* Ti in P63/mmc, Pd_Ti defect: r2SCAN local magnetic moment on Pd 0 Bohr magnetons, minimum Pd-Ti distance 2.84 Å